Calculated properties

With DFT (PBEsol), we obtain for Fe2SnPb (space group Imm2, No. 44) a ΔH_mix relative to FeSn (P6/mmm) and FePb (P6/mmm) of 10.07 meV per atom, a Hill-averaged Poisson ratio of 0.269, a longitudinal wave velocity of the polycrystalline aggregate of 4.004 km/s, a transverse sound velocity vt of the polycrystalline aggregate of 2.252 km/s and a Debye characteristic temperature from elastic data of 284.0 K.